TaSn3SSe7 (space group P3m1), Te substituting for S (Te_S), 1 in 4 / TASK / DOS near E_F (about ±0.4 eV) 0.182 states/eV per atom
scrutinyite (PbO2), Cr substituting for Pb (Cr_Pb), 1 in 8 / DFT (r2SCAN) (remark: doubtful) / substitutional energy -2.4 eV
Ba6PdN (space group C2/m), Pb substituting for Pd (Pb_Pd), 16.7% Pb / DFT (r2SCAN) / cell parameter a 7.803 Å / lattice parameter b 13.53 Å / cell parameter along the c axis 7.497 Å / average nearest-neighbor distance at the 6-coordinate dopant site 3.450 Å / atomic volume change ΔΩ/Ω_0 0.669 %
Cd2Sn2P3As (space group C2) / hybrid DFT (HSE06) / calculated band-gap energy 0.9 eV
BaAuIn2Ge (space group I4mm) / rev-vdW-DF2 / DOS near E_F (about ±0.4 eV) 0.360 states/eV per atom
PdAuSn4 (space group P4/mmm), Ga substituting for Sn (Ga_Sn), 1 in 16 / DFT (r2SCAN) / cell parameter a 4.626 Å / cell parameter along the c axis 6.625 Å / average nearest-neighbor distance at the 10-coordinate dopant site 3.051 Å / atomic volume change ΔΩ/Ω_0 -1.492 %
Ag2AsSe3 (space group Imm2), (010) surface, 18.0 Å film / BLYP / DOS near E_F (about ±0.2 eV) 0.448 states/eV per atom
Hf2Mo2C3Si (space group P3m1), P substituting for C (P_C) (site 1 of 6), 5.56% P / r2SCAN-L / DOS near E_F (about ±0.4 eV) 0.405 states/eV per atom
AgAlS2 (space group P3m1), Hf substituting for Ag (Hf_Ag), 1 in 9 / PET-OMat-S (machine-learned potential) / substitutional energy 0.1 eV
RuFeAl2 (space group Fm-3m) / DFT-PBEsol / lowest optical phonon frequency at Γ (imaginary shown as negative) 215.5 cm⁻¹
Ga2AsSb (space group P1), Te substituting for As (site 2 of 2), 1 in 8 / DFT (r2SCAN) (remark: doubtful) / substitutional energy 0.8 eV
Au4Ag4Sn (space group I4/mmm) / DFT (LDA) / DOS near E_F (about ±0.4 eV) 0.288 states/eV per atom
Pd3S (space group Cmcm), Cd substituting for Pd (Cd_Pd) (10-fold site), 1 in 24 / hybrid DFT (HSE06) / DOS near E_F (about ±0.4 eV) 0.324 states/eV per atom
MnB4 (space group Pnnm) / HISS / calculated band-gap energy 0.0 eV
RhPd3As8 (space group R-3) / SevenNet-0 (machine-learned potential) / formation energy from the elements -0.4 eV/atom
Hf2Pd9Bi (space group P4/mmm) / HSEsol / DOS near E_F (about ±0.4 eV) 0.275 states/eV per atom
Hf5ZrVN7 (space group R3m) / PBEsol+DMFT (remark: not the ground state) / max. long-lived d moment (PM state) 1.874 Bohr magnetons / largest instantaneous d-shell magnetic moment 2.393 Bohr magnetons
Ti2MoGe2Si4 (001) surface (space group C222), 19.6 Å film / HSEsol (remark: doubtful: it includes the strain energy of another functional's geometry) / surface energy 2.5 J/m²
Sn2PtS4Se2, neutral vacancy on the Se sublattice (V_Se) (next to 1 Pt and 2 Sn) in a sheet, 27-atom cell / DFT (r2SCAN) (remark: doubtful) / ionization potential 6.0 eV
MgY2S3 (space group I4/mmm) / MACE-MPA-0 (machine-learned potential) (remark: without LO-TO splitting) / highest Γ-point phonon frequency 284 cm⁻¹
VPd4Ni3Ge4 (space group P-4m2), Li substituting for Ni (site 3 of 3), 1 in 12 / DFT (r2SCAN) / cell parameter a 3.608 Å / cell parameter along the c axis 12.92 Å / average nearest-neighbor distance at the 8-coordinate dopant site 2.491 Å / atomic volume change ΔΩ/Ω_0 0.188 %
La3GaO (space group Pm-3m), B substituting for O (B_O), 1 in 8 / DFT (r2SCAN) / cell parameter a 5.051 Å / average nearest-neighbor distance at the 6-coordinate dopant site 2.556 Å / atomic volume change ΔΩ/Ω_0 2.530 %
K2AgAuS2 (space group C2/m), (100) surface, 12.1 Å film / hybrid DFT (HSE06) / calculated band-gap energy 2.9 eV
ordered Ba0.5Sr0.5Te (11-20) surface (space group R3m), 7.0 Å film / HISS / ionization potential 4.7 eV
Si7C5Ge2 (space group Imm2), Sn substituting for Ge (Sn_Ge), 1 in 4 / DFT (LDA) (remark: doubtful: it includes the strain energy of another functional's geometry) / substitutional energy 1.2 eV
CaRuO3 (space group P6322) / HSEsol / C33 435.5 GPa / C44 59.71 GPa / ν (Hill average) 0.298 / longitudinal wave velocity of the polycrystalline aggregate 6.510 km/s / aggregate shear-wave velocity V_S 3.491 km/s / Debye temperature Θ_D from the average sound velocity 495.0 K [experiment: CaRuO3 (orthorhombic distorted perovskite, Pnma): Debye temperature 370 K (ceramic, calorimetric, from T^3 term, 3-10 K, thermal-relaxation calorimetry)]
Fe2Co3Si3 (space group Amm2) / DFT-PBEsol / theoretical density 7.488 g/cm³ / mean nearest-neighbour distance 2.338 Å / cell parameter a 3.633 Å / lattice parameter b 7.270 Å / cell parameter along the c axis 6.260 Å / average distance between Fe and its 8 nearest neighbours 2.406 Å
AlSiTe (space group R-3m) / LDA+SOC / formation energy from the elements -0.2 eV/atom
Fe3SnGe, (10-11) film, about 8 Å thick (on the ordered crystal's own axes) / BLYP / DOS near E_F (about ±0.2 eV) 0.768 states/eV per atom / degree of spin polarisation around E_F -10.91 % / highest spin moment of any atom 2.234 Bohr magnetons
Ir3Pt (100) surface (space group I4/mmm), 7.7 Å film / vdW-DF2 / WF 5.6 eV
Hf6TiC5N2 (space group Cm), neutral N vacancy (next to 6 Hf), 42-atom cell / r2SCAN+SOC / DOS near E_F (about ±0.4 eV) 0.188 states/eV per atom
Y2Zn6Ge3 (space group P-62m) / SG4 / DOS near E_F (about ±0.4 eV) 0.188 states/eV per atom